## IrSb2 (P21/c)
DFT-r2SCAN results
electron density of states mass: 2.2 m_e
effective density of conduction states at 300 K: 8.2e+19 per cm³
distance to the next conduction band: 0.00 eV
hole mass: 0.31 m_e
hole density of states mass: 0.96 m_e
effective density of valence states at 300 K: 2.4e+19 per cm³

## ScHf2Zn6 (P6/mmm)
DFT-r2SCAN results
formation energy: -0.32 eV per atom

## W3MoTe4Se4 (P3m1)
r2SCAN+rVV10 results
bulk modulus: 46 GPa

## MnNi2Te3 (P21/m)
r2SCAN+rVV10 results
elastic constant (C46): 2.8 GPa